Simulation summary

r2SCAN+rVV10 predicts that C₁₃H₁₁NO₄ (P1̄, #2) has a nearest neighbours (C–H) of 1.08 Å, a nearest neighbours (C–O) of 1.20 Å, a nearest neighbours (C–N) of 1.29 Å and a nearest neighbours (C–C) of 1.36 Å.
r2SCAN meta-GGA predicts that ZnCuTa₂ (P4mm, #99) has a nearest neighbours (Cu–Zn) of 2.53 Å, a nearest neighbours (Ta–Cu) of 2.75 Å and a nearest neighbours (Ta–Ta) of 2.80 Å.
r2SCAN+rVV10 gives TlK₃Po₂ (Ibam, #72) a nearest neighbours (Tl–Po) of 3.48 Å and a nearest neighbours (K–Po) of 3.49 Å.
r2SCAN meta-GGA predicts that W₃V₄Ta (Pmmm, #47) has a nearest neighbours (V–W) of 2.61 Å and a nearest neighbours (Ta–V) of 2.68 Å.
r2SCAN+rVV10 gives Bi₂AgK₅ (R3̄m, #166) a nearest neighbours (Ag–Bi) of 2.73 Å, a nearest neighbours (K–Bi) of 3.53 Å, a nearest neighbours (K–Ag) of 3.62 Å and a nearest neighbours (K–K) of 3.77 Å.
r2SCAN meta-GGA gives In₂Ag₃Ba₃ (Cmcm, #63) a nearest neighbours (Ag–In) of 2.89 Å and a nearest neighbours (Ba–Ag) of 3.43 Å.
r2SCAN+rVV10 predicts that SnSr₇P₆ (Ibam, #72) has a nearest neighbours (Sn–P) of 2.51 Å and a nearest neighbours (Sr–P) of 2.94 Å.
r2SCAN meta-GGA predicts that GaNi₂LaGe (P4/nmm, #129) has a nearest neighbours (Ni–Ge) of 2.41 Å, a nearest neighbours (Ni–Ga) of 2.46 Å and a nearest neighbours (La–Ni) of 3.19 Å.
r2SCAN meta-GGA gives UMn₂K₂S₆ (C2/m, #12) a nearest neighbours (Mn–S) of 2.47 Å, a nearest neighbours (U–S) of 2.61 Å and a nearest neighbours (K–S) of 3.12 Å.
r2SCAN meta-GGA predicts that Y2NiGe (P21/m) has a nearest neighbours (Ni–Ge) of 2.60 Å and a nearest neighbours (Y–Ni) of 2.85 Å.
r2SCAN+rVV10 predicts that C₂₂H₃₈O₆ (P1, #1) has a nearest neighbours (H–O) of 0.98 Å, a nearest neighbours (C–H) of 1.08 Å and a nearest neighbours (C–O) of 1.41 Å.
r2SCAN+rVV10 gives Mn2Se3 (R-3m) a nearest neighbours (Mn–Se) of 2.49 Å.
r2SCAN+rVV10 gives CdAgK₂Cl₅ (Cmc2₁, #36) a nearest neighbours (Ag–Cl) of 2.46 Å, a nearest neighbours (Cd–Cl) of 2.59 Å and a nearest neighbours (K–Cl) of 3.03 Å.
r2SCAN+rVV10 predicts that BiTlFr₂Cl₆ (P2₁/c, #14) has a nearest neighbours (Bi–Cl) of 2.71 Å, a nearest neighbours (Tl–Cl) of 3.05 Å and a nearest neighbours (Fr–Cl) of 3.56 Å.
r2SCAN+rVV10 gives FeBa₂As₂ (Ibam, #72) a nearest neighbours (Fe–As) of 2.53 Å and a nearest neighbours (Ba–Fe) of 3.29 Å.
r2SCAN+U+rVV10 predicts that MnSrKCl₆ (C2/c, #15) has a nearest neighbours (Mn–Cl) of 2.33 Å, a nearest neighbours (Sr–Cl) of 2.81 Å and a nearest neighbours (K–Cl) of 3.02 Å.